Calculated properties

crystal, symmetry, case, method, P-wave modulus M as provided to AMSET [GPa]
AgCuSiTe3, No. 9, "temperature: 600, bands: hse06, carriers: holes, doping: 19", strained cells' stresses (r2SCAN), 79
MgCdSb4, No. 5, -, strained cells' stresses (r2SCAN+rVV10), 56
HgZnTe2, No. 160, "temperature: 600, bands: hse06, carriers: holes, doping: 19", strained cells' stresses (r2SCAN), 68
YAuTe2, No. 156, "temperature: 900, bands: hse06, carriers: holes, doping: 19", strained cells' stresses (r2SCAN), 77
BaPd2O3, No. 141, "temperature: 900, bands: hse06, carriers: electrons, doping: 19", strained cells' stresses (r2SCAN), 148
La3Ag3Bi4, No. 220, "temperature: 900, bands: hse06, carriers: holes, doping: 19", strained cells' stresses (r2SCAN), 106
alpha-MgH2, -, "temperature: 300, bands: hse06, carriers: electrons, doping: 19", strained cells' stresses (r2SCAN), 103
BiSbTe3, No. 12, "temperature: 600, bands: hse06, carriers: electrons, doping: 19", strained cells' stresses (r2SCAN+rVV10), 47
Ag3Sn2Si3P6, No. 217, "temperature: 600, bands: hse06, carriers: holes, doping: 19", strained cells' stresses (r2SCAN+rVV10), 134
Mg2As2Te2Se3, P-3m1, "temperature: 600, carriers: electrons, doping: 19", strained cells' stresses (r2SCAN+rVV10), 75
HgZnGeTe4, No. 82, "temperature: 600, bands: hse06, carriers: electrons, doping: 19", strained cells' stresses (r2SCAN+rVV10), 52
BiGeTe3, R-3, "temperature: 600, bands: hse06, carriers: holes, doping: 19", strained cells' stresses (r2SCAN+rVV10), 43
MgHgCd2S4, No. 121, -, strained cells' stresses (r2SCAN+rVV10), 84
ZnWN2, No. 194, -, strained cells' stresses (r2SCAN), 457
Cs2NiTe2, No. 55, "temperature: 600, bands: hse06, carriers: electrons, doping: 21", strained cells' stresses (r2SCAN+rVV10), 43
CsAu3S2, No. 164, "temperature: 900, bands: hse06, carriers: holes, doping: 19", strained cells' stresses (r2SCAN), 19
SnGe2Te3, No. 8, -, strained cells' stresses (r2SCAN+rVV10), 71
CuAgP4, No. 2, "temperature: 600, bands: hse06, carriers: holes, doping: 19", strained cells' stresses (r2SCAN), 136
spinel ZnGa2O4, No. 227, "temperature: 300, bands: hse06, carriers: electrons, doping: 19", strained cells' stresses (r2SCAN), 314
Ba2ThTe4, No. 55, "temperature: 900, bands: hse06, carriers: electrons, doping: 19", strained cells' stresses (r2SCAN+rVV10), 55
CdBr, No. 194, "temperature: 600, bands: hse06, carriers: holes, doping: 19", strained cells' stresses (r2SCAN+rVV10), 30
La3Cu3BiSb3, No. 161, "temperature: 900, bands: hse06, carriers: holes, doping: 19", strained cells' stresses (r2SCAN), 135
α-HgS, -, "temperature: 900, bands: hse06, carriers: electrons, doping: 19", strained cells' stresses (r2SCAN+rVV10), 44
WMoS4, Pmma, "temperature: 300, carriers: electrons, doping: 19", strained cells' stresses (r2SCAN+rVV10), 114